PBE0-D3(BJ)/SMD//B3LYP-D4 gives breaking of the Si–O bond in the SiO$_{2}$ model compound Si(OSiH$_{3}$)$_{3}$-OH by ethanoic acid under aqueous conditions (3 additional explicit water molecules, 1 M etchant, associative mechanism) (remark: this method missed its lab check; the change with temperature is unreliable) a common logarithm of the transition-state theory (TST) rate per bond per second in 1 molar etchant at 80 °C of 0.6.
ωB97M-V/C-PCM//B3LYP-D4 predicts that the scission of the Si–Si bond in the Si native oxide model cluster SiH(OSiH$_{3}$)(SiH$_{3}$)-SiH$_{3}$ by aqueous OH⁻ (3 additional explicit water molecules, 1 M etchant, associative mechanism) (remark: this method missed its lab check; the change with temperature is unreliable; rough, as its top isn't a saddle) has a common logarithm of the transition-state theory (TST) rate per bond per second in 1 molar etchant at 80 °C of 5.6.
PBE0-D3(BJ)/SMD//B3LYP-D4 gives the aqueous cleavage of the Si-O bond of Si-OH at a corner of the cage Si4O6, whose other corners bear H (a cluster model of SiO2) by HF with H3O⁺ (with 3 extra water molecules treated explicitly, 1 mol L⁻¹ preassembled etchant, via an associative pathway) (remark: this method missed its lab check; the change with temperature is unreliable) a base-10 logarithm of the per-bond Eyring rate in s⁻¹ at 80 °C and a pre-associated etchant concentration of 1 mol L⁻¹ of 3.5.
PBE0-D3(BJ)/SMD//B3LYP-D4 predicts that the wet-etch reaction in which HF$_{2}$⁻(aq) splits the Si-Cl bond at a residual Cl site of SiO$_{2}$ represented by the cluster Si(OSiH$_{3}$)$_{3}$-Cl (3 additional explicit water molecules, 1 M etchant, associative mechanism) (remark: this method missed its lab check; the change with temperature is unreliable) has a common logarithm of the transition-state theory (TST) rate per bond per second in 1 molar etchant at 80 °C of 3.5.
r2SCAN-D4/SMD//B3LYP-D4 gives H$_{3}$PO$_{4}$-mediated Si–O bond scission in the SiO$_{2}$ model cluster SiF$_{3}$-OSi(OH)$_{2}$F in water (3 additional explicit water molecules, 1 M etchant, associative mechanism) (remark: this method missed its lab check; the change with temperature is unreliable) a common logarithm of the transition-state theory (TST) rate per bond per second in 1 molar etchant at 80 °C of 6.7 and a common logarithm of the transition-state theory (TST) rate per bond per second in 1 molar etchant at 160 °C of 5.6.
ωB97M-V/C-PCM//B3LYP-D4 predicts that the aqueous cleavage of the Si-Ge bond of Si(GeH3)3-GeH3 (a cluster model of SiGe) by HF2⁻ (3 further explicit waters, etchant at 1 mol/L, associative path) (remark: this method missed its lab check; the change with temperature is unreliable; ωB97M-V's barriers for Ge and SiGe are far above those from measured etch rates) has a common logarithm of the transition-state theory (TST) rate per bond per second in 1 molar etchant at 80 °C of -3.4.
PBE0-D3(BJ)/SMD//B3LYP-D4 gives the aqueous cleavage of the Si-Cl bond of Si(OH)3-Cl by water (3 further explicit waters, in pure water, associative path) (remark: this method missed its lab check; the change with temperature is unreliable) a log10 of the Eyring rate constant per bond (s⁻¹) in pure water at 80 °C of 5.1 and a log10 of the Eyring rate constant per bond (s⁻¹) in pure water at 160 °C of 5.0.
PBE0-D3(BJ)/SMD//B3LYP-D4 predicts that the aqueous oxidation of the Si-Si bond of SiH2-Si on an edge of a ten-atom cage cut from silicon and capped with H, as on a (100) face (a cluster model of silicon) by peracetic acid (3 further explicit waters, etchant at 1 mol/L, one-step oxidation) (remark: this method missed its lab check; the change with temperature is unreliable) has a common logarithm of the transition-state theory (TST) rate per bond per second in 1 molar etchant at 80 °C of -4.2.
PBE0-D3(BJ)/SMD//B3LYP-D4 gives the aqueous cleavage of the Si-N bond of Si(NH2)3-NHSiH3 (a cluster model of silicon nitride) by two HF (3 further explicit waters, etchant at 1 mol/L, its parts already together, associative path) (remark: this method missed its lab check; the change with temperature is unreliable; probably overstates the barrier, as another protonated group would leave first; ωB97M-V's Si-N barriers are far below those from measured etch rates) a base-10 logarithm of the per-bond Eyring rate in s⁻¹ at 80 °C and a pre-associated etchant concentration of 1 mol L⁻¹ of 6.0.
PBE0-D3(BJ)/SMD//B3LYP-D4 gives the OH⁻-induced splitting of the Si–N bond of the water-solvated silicon nitride cluster Si(NH$_{2}$)$_{2}$F-NHSiH$_{3}$ (no further explicit waters, etchant at 1 mol/L, associative path) (remark: this method missed its lab check; the change with temperature is unreliable; with so few waters the separated reactants lie too high, so the etchant seems too reactive; ωB97M-V's Si-N barriers are far below those from measured etch rates) a common logarithm of the transition-state theory (TST) rate per bond per second in 1 molar etchant at 80 °C of 3.2.
LC-ωPBE-D3(BJ)/SMD//B3LYP-D4 predicts that the aqueous cleavage of the Ga-O bond of Ga(OH)2(H2O)-OGa(OH)2(H2O) (a cluster model of Ga2O3) by F⁻ (3 further explicit waters, etchant at 1 mol/L, a path on which the metal first binds the new group) (remark: this method missed its lab check; the change with temperature is unreliable; the metal has fewer neighbors than in many solids, so may react far more easily than its film; the metal may hold too few waters; ωB97M-V's barriers on metals are below measured ones; forms with a further bridge, which can be much lower, were left out) has a common logarithm of the transition-state theory (TST) rate per bond per second in 1 molar etchant at 80 °C of 5.1.
PBE0-D3(BJ)/SMD//B3LYP-D4 gives the aqueous cleavage of the Si-O bond of SiF3-OSi(OH)3 (a cluster model of SiO2) by HF with HCl (3 further explicit waters, etchant at 1 mol/L, its parts already together, associative path) (remark: this method missed its lab check; the change with temperature is unreliable) a base-10 logarithm of the per-bond Eyring rate in s⁻¹ at 80 °C and a pre-associated etchant concentration of 1 mol L⁻¹ of 5.6.
r2SCAN-D4/SMD//B3LYP-D4 predicts that SiF$_{3}$–OSi(OSiH$_{3}$)$_{3}$ + H2O (aqueous Si–O cleavage, SiO$_{2}$ cluster model) (in neat water with 3 additional explicit waters, associative route) (remark: this method missed its lab check; the change with temperature is unreliable) has a log10 of the Eyring rate constant per bond (s⁻¹) in pure water at 80 °C of 7.5 and a log10 of the Eyring rate constant per bond (s⁻¹) in pure water at 160 °C of 6.7.
LC-ωPBE-D3(BJ)/SMD//B3LYP-D4 predicts that Si–N bond rupture upon HF attack on the silicon nitride model compound Si(NH$_{2}$)$_{3}$-NHSiH$_{3}$ in aqueous media (3 additional explicit water molecules, 1 M etchant, associative mechanism) (remark: this method missed its lab check; the change with temperature is unreliable; probably overstates the barrier, as another protonated group would leave first; ωB97M-V's Si-N barriers are far below those from measured etch rates) has a common logarithm of the transition-state theory (TST) rate per bond per second in 1 molar etchant at 80 °C of 4.2.
r2SCAN-D4/SMD//B3LYP-D4 predicts that the aqueous cleavage of the Si-N bond of Si(OSiH3)2(NH2)-NHSiH3 (a cluster model of silicon oxynitride) by H3PO4 (3 further explicit waters, etchant at 1 mol/L, associative path) (remark: this method missed its lab check; the change with temperature is unreliable; probably overstates the barrier, as another protonated group would leave first; ωB97M-V's Si-N barriers are far below those from measured etch rates) has a common logarithm of the transition-state theory (TST) rate per bond per second in 1 molar etchant at 80 °C of 8.0 and a common logarithm of the transition-state theory (TST) rate per bond per second in 1 molar etchant at 160 °C of 6.7.
PBE0-D3(BJ)/SMD//B3LYP-D4 gives the aqueous cleavage of the Si-H bond of Si(SiH3)(NH2)(OH)-H (a cluster model of silicon with nitrogen) by OH⁻ (3 further explicit waters, etchant at 1 mol/L, associative path) (remark: this method missed its lab check; the change with temperature is unreliable) a common logarithm of the transition-state theory (TST) rate per bond per second in 1 molar etchant at 80 °C of 5.0.
ωB97M-V/C-PCM//B3LYP-D4 predicts that the aqueous cleavage of the Si-H bond of Si(OSiH3)2(SiH3)-H (a cluster model of silicon's native oxide) by F⁻ (3 additional explicit water molecules, 1 M etchant, associative mechanism) (remark: this method missed its lab check; the change with temperature is unreliable) has a common logarithm of the transition-state theory (TST) rate per bond per second in 1 molar etchant at 80 °C of 0.3.
PBE0-D3(BJ)/SMD//B3LYP-D4 gives aqueous Ge–H oxidation of GeF$_{3}$-H with H$_{2}$O$_{2}$ as the oxidant (stepwise oxidative pathway, 1 M etchant, 3 added explicit waters) (remark: this method missed its lab check; the change with temperature is unreliable; ωB97M-V's barriers for Ge and SiGe are far above those from measured etch rates) a common logarithm of the transition-state theory (TST) rate per bond per second in 1 molar etchant at 80 °C of -3.6.
ωB97M-V/C-PCM//B3LYP-D4 gives ethylenediamine-mediated hydrolysis of the organosilicate low-k model compound Si(CH$_{3}$)$_{3}$–OSiH$_{3}$ at its Si–O bond in aqueous medium (3 additional explicit water molecules, 1 M etchant, associative mechanism) (remark: this method missed its lab check; the change with temperature is unreliable) a common logarithm of the transition-state theory (TST) rate per bond per second in 1 molar etchant at 80 °C of -2.3.
PBE0-D3(BJ)/SMD//B3LYP-D4 gives aqueous-phase Si–O bond scission by HF + H$_{3}$O⁺ in the SiO$_{2}$ model cluster Si(OSiH$_{3}$)$_{2}$(OH)-OH (with 3 extra water molecules treated explicitly, 1 mol L⁻¹ preassembled etchant, via an associative pathway) (remark: this method missed its lab check; the change with temperature is unreliable) a base-10 logarithm of the per-bond Eyring rate in s⁻¹ at 80 °C and a pre-associated etchant concentration of 1 mol L⁻¹ of 0.3.
r2SCAN-D4/SMD//B3LYP-D4 predicts that HO$_{2}$⁻ oxidation of the germanium–hydrogen bond of Ge(GeH$_{3}$)F$_{2}$-H, a cluster representing germanium, in aqueous medium (stepwise oxidative pathway, 1 M etchant, 3 added explicit waters) (remark: this method missed its lab check; the change with temperature is unreliable; ωB97M-V's barriers for Ge and SiGe are far above those from measured etch rates) has a common logarithm of the transition-state theory (TST) rate per bond per second in 1 molar etchant at 80 °C of 2.1.
DLPNO-CCSD(T)/CBS//B3LYP-D4 plus ωB97M-V/SMD solvation gives the aqueous cleavage of the Ge-H bond of Ge(SiH3)F2-H (a cluster model of SiGe) by HF (3 further explicit waters, etchant at 1 mol/L, associative path) (remark: this method missed its lab check; the change with temperature is unreliable; ωB97M-V's barriers for Ge and SiGe are far above those from measured etch rates) a common logarithm of the transition-state theory (TST) rate per bond per second in 1 molar etchant at 80 °C of -8.4.
LC-ωPBE-D3(BJ)/SMD//B3LYP-D4 predicts that Si(OH)$_{3}$–OSiH$_{3}$ + H2O (aqueous Si–O cleavage, SiO$_{2}$ cluster model) (in neat water with 6 additional explicit waters, associative route) (remark: this method missed its lab check; the change with temperature is unreliable) has a log10 of the Eyring rate constant per bond (s⁻¹) in pure water at 80 °C of -0.4 and a log10 of the Eyring rate constant per bond (s⁻¹) in pure water at 160 °C of 0.0.
r2SCAN-D4/SMD//B3LYP-D4 gives the oxidation of the Si-Si bond in the silicon cluster model SiF$_{3}$-SiH$_{3}$ by H$_{2}$O$_{2}$ in aqueous solution (stepwise oxidative pathway, 1 M etchant, 3 added explicit waters) (remark: this method missed its lab check; the change with temperature is unreliable) a common logarithm of the transition-state theory (TST) rate per bond per second in 1 molar etchant at 80 °C of 7.4.
PBE0-D3(BJ)/SMD//B3LYP-D4 predicts that the aqueous cleavage of the Ge-O bond of GeH3-OH by HCl (3 further explicit waters, etchant at 1 mol/L, its parts already together, associative path) (remark: this method missed its lab check; the change with temperature is unreliable) has a base-10 logarithm of the per-bond Eyring rate in s⁻¹ at 80 °C and a pre-associated etchant concentration of 1 mol L⁻¹ of 7.8.
r2SCAN-D4/SMD//B3LYP-D4 gives the hydrolytic scission of the Si–N linkage of SiF$_{3}$-N(SiH$_{3}$)$_{2}$, a molecular model of silicon nitride, facilitated by F⁻ in aqueous medium (3 additional explicit water molecules, 1 M etchant, associative mechanism) (remark: this method missed its lab check; the change with temperature is unreliable; ωB97M-V's Si-N barriers are far below those from measured etch rates) a common logarithm of the transition-state theory (TST) rate per bond per second in 1 molar etchant at 80 °C of 4.3.
DLPNO-CCSD(T)/CBS//B3LYP-D4 plus ωB97M-V/SMD solvation predicts that the cleavage of the Ge–F bond in Ge(OH)$_{3}$-F by aqueous HCl (with 3 extra water molecules treated explicitly, 1 mol L⁻¹ preassembled etchant, via an associative pathway) (remark: this method missed its lab check; the change with temperature is unreliable) has a base-10 logarithm of the per-bond Eyring rate in s⁻¹ at 80 °C and a pre-associated etchant concentration of 1 mol L⁻¹ of 6.1.
PBE0-D3(BJ)/SMD//B3LYP-D4 predicts that Si–N bond cleavage in the silicon nitride cluster model SiF$_{3}$-NHSiH$_{3}$ by HF with acetic acid in aqueous solution (with 3 extra water molecules treated explicitly, 1 mol L⁻¹ preassembled etchant, via an associative pathway) (remark: this method missed its lab check; the change with temperature is unreliable; ωB97M-V's Si-N barriers are far below those from measured etch rates) has a base-10 logarithm of the per-bond Eyring rate in s⁻¹ at 80 °C and a pre-associated etchant concentration of 1 mol L⁻¹ of 6.2.
LC-ωPBE-D3(BJ)/SMD//B3LYP-D4 gives Si–O bond cleavage in Si(OH)$_{2}$F-OSiH$_{3}$ (SiO$_{2}$ cluster model) by HF with acetic acid in aqueous solution (with 3 extra water molecules treated explicitly, 1 mol L⁻¹ preassembled etchant, via an associative pathway) (remark: this method missed its lab check; the change with temperature is unreliable) a base-10 logarithm of the per-bond Eyring rate in s⁻¹ at 80 °C and a pre-associated etchant concentration of 1 mol L⁻¹ of 4.4.
r2SCAN-D4/SMD//B3LYP-D4 gives the aqueous cleavage of the Ge-Cl bond of Ge(OH)3-Cl by HF (3 further explicit waters, etchant at 1 mol/L, associative path) (remark: this method missed its lab check; the change with temperature is unreliable) a common logarithm of the transition-state theory (TST) rate per bond per second in 1 molar etchant at 80 °C of 7.5.
r2SCAN-D4/SMD//B3LYP-D4 gives Si–N scission by HF(aq) at Si(OH)$_{2}$-NH in cyclo-Si(OH)$_{2}$NH(SiH$_{2}$NH) (Si3N4 cluster model) (3 extra explicit H2O, [etchant] = 1 M, direct route, no adduct) (remark: this method missed its lab check; the change with temperature is unreliable; ωB97M-V's Si-N barriers are far below those from measured etch rates) a common logarithm of the transition-state theory (TST) rate per bond per second in 1 molar etchant at 80 °C of 4.7.
r2SCAN-D4/SMD//B3LYP-D4 predicts that the HF$_{2}$⁻-induced splitting of the Sn–O bond in a water-solvated tin silicate cluster (Sn(OH)$_{3}$-OSi(OH)$_{3}$) (3 additional explicit water molecules, 1 M etchant, pathway in which the metal first binds the incoming group) (remark: this method missed its lab check; the change with temperature is unreliable; the metal has fewer neighbors than in many solids, so may react far more easily than its film; the metal may hold too few waters; ωB97M-V's barriers on metals are below measured ones; forms with a further bridge, which can be much lower, were left out) has a common logarithm of the transition-state theory (TST) rate per bond per second in 1 molar etchant at 80 °C of 5.4.